First-principles data

When Au substituting for Sc in CrB-type ScSi [Cmcm] (1 in 14) is calculated with r2SCAN+rVV10, the density of states within about 0.4 eV of the Fermi energy is 0.473 states/eV per atom.

When the (100) BaPtGa₃ surface [I4mm, #107] (13.4 Å thick layer) is calculated with r2SCAN-L (remark: doubtful: it includes the strain energy of another functional's geometry), the specific surface energy is 0.78 J/m2.

When VSeSN₃Cl₂ [P1̄, #2] is calculated with HSE06+D3, the calculated Eg is 1.86 eV.

When InAlS3 [C2/m] is calculated with r2SCAN+D3(BJ), the cell length a is 12.75 Å, the b is 3.685 Å and the c-axis length is 9.877 Å.

When the (001) surface of Zr5Te4 [I4/m] (5.7 Å film) is calculated with DFT-r2SCAN, the density of states within about 0.2 eV of the Fermi energy is 0.854 states/eV per atom.

We ran v2-sregTM on CaLaPt₄Sn₂ [P6̄m2, #187] and found that its density of states within about 0.4 eV of the Fermi energy is 0.499 states/eV per atom.

We ran DFT-HSE06 on the (001) surface of AgCu [P4/nmm] (14.0 Å film) (remark: doubtful: it includes the strain energy of another functional's geometry) and found that its specific surface energy is 0.85 J/m2.

We ran WC on the (11-20) surface of GaAlNP [P3m1] (3.5 Å film) and found that its electron affinity is 3.05 eV.